At the MACE-MPA-0 (machine-learned potential) level, the (010) surface of Pt2Mo-type VNi2 (Immm) (7.0 Å film) shows a surface formation energy of 2.88 J m-2.
According to PBEsol, LiFeP (100) (P4/nmm) (film thickness 9.2 Å) (remark: doubtful) has a surface formation energy of 1.85 J m-2.
According to PBEsol, SiGe<sub>2</sub>N<sub>4</sub> (010) (P2<sub>1</sub>/m) (film thickness 6.0 Å) has a surface formation energy of 2.28 J m-2.
At the r²SCAN level, the (001) surface of Ca2InN (Cmcm) (7.5 Å film) shows a surface formation energy of 0.71 J m-2.
At the PW91 level, Pt<sub>3</sub>In<sub>2</sub> (0001) (P6<sub>3</sub>/mmc) (film thickness 20.6 Å) (remark: doubtful: it includes the strain energy of another functional's geometry) shows a surface formation energy of 0.81 J m-2.
At the WC level, alpha-quartz silicon(IV) oxide (0001) (P3<sub>2</sub>21) (film thickness 5.5 Å) (remark: doubtful: it includes the strain energy of another functional's geometry) shows a surface formation energy of 2.33 J m-2. Experiment gives SiO2 (quartz, P3121) a mean surface energy of 0.78 J/m² (powder).
At the PBE level, TiCrH (010) (Amm2) (film thickness 6.4 Å) (remark: doubtful) shows a surface formation energy of 2.05 J m-2.
According to SevenNet-0 (machine-learned potential), the (100) surface of MnP (Pnma) (5.2 Å film) has a surface formation energy of 1.90 J m-2.